First-principles data

According to r²SCAN+rVV10, C2H6N2O in P2_12_12_1, no. 19 has a heat of formation of -0.25 eV per atom.
At the r²SCAN level, strontium metaphosphate in P2_1/c, no. 14 shows a heat of formation of -2.74 eV per atom. Experimentally, SrP2O6 (phase not stated) has a formation enthalpy of -587.5 kcal/mol (derived from vapour pressure data, Knudsen effusion).